First-principles data

1. HgPt (space group P4/mmm, no. 123): r2SCAN, corrected for spin-orbit coupling E_f 0.0 eV atom⁻¹
2. tetratitanium heptoxide (space group P-1, no. 2): PET-OMat (a learned potential that was trained on PBE), at its own relaxed structure and not DFT's E_f -3.0 eV atom⁻¹; vs experiment: formation enthalpy -3404.5 kJ/mol (single crystal, 298.15 K, 3rd law equilibria)